HSE06 hybrid DFT predicts that PtSnS (P2_13, no. 198) has a calculated direct band gap of 1.48 eV.

r2SCAN meta-GGA gives KLa2PaO6 (P6_3/mmc, no. 194) a calculated direct band gap of 3.62 eV.

r2SCAN meta-GGA gives chalcopyrite ZnGeAs2 (I-42d) a calculated direct band gap of 0.56 eV. Experiment gives it a band gap of 1.15 eV (chalcopyrite, 300 K).

HSE06 hybrid DFT predicts that K2Na2BaSb2 (R3m, no. 160) has a calculated direct band gap of 1.56 eV.

HSE06 hybrid DFT predicts that ordered Mg0.75Zn0.25O (I4/mmm, no. 139) has a calculated direct band gap of 5.47 eV, a ρ of 4.46 g/cc and an energy above the convex hull of competing phases of 29 meV/atom.

HSE06 hybrid DFT gives SrLu2O(BO3)2 (Pnma) a calculated direct band gap of 5.35 eV.

HSE06 hybrid DFT gives 1T-Lu2CCl2 (P-3m1, no. 164) a calculated direct band gap of 1.84 eV.

HSE06 hybrid DFT predicts that SnS (P63mc) has a calculated direct band gap of 0.81 eV. Experiment gives SnS (α, orthorhombic) a smallest direct gap of 1.3 eV.